CrMn$_{2}$CuO$_{6}$ [#1] was studied in r2SCAN+U, where its electrons per atom (filled shells, Cu 3d) equals 9.2, its band centre from the valence band top (filled shells, Cu 3d) equals -4.03 eV, its electrons per atom (filled shells, Mn 3d) equals 4.8, its band centre from the valence band top (filled shells, Mn 3d) equals -4.65 eV, its electrons per atom (filled shells, Cr 3d) equals 4.1 and its band centre from the valence band top (filled shells, Cr 3d) equals -2.75 eV.
Within r²SCAN, IrNi$_{5}$Sc$_{6}$ [#65] is found to have an elastic constant (C44) of 56.1 GPa, an elastic constant (C55) of 56.2 GPa and an elastic constant (C66) of 43.4 GPa.
Mg$_{2}$SrK$_{3}$Cl$_{9}$ [#164] was studied in r2SCAN + spin-orbit coupling, where its valence spin splitting equals 0.00 meV, its valence spin splitting coefficient α equals 0.00 eV Å, its conduction spin splitting equals 0.00 meV and its conduction spin splitting coefficient α equals 0.00 eV Å.
Within r²SCAN, Sc4GaAsSe2 [P2/m] is found to have a states at the Fermi level of 0.24 per eV per atom.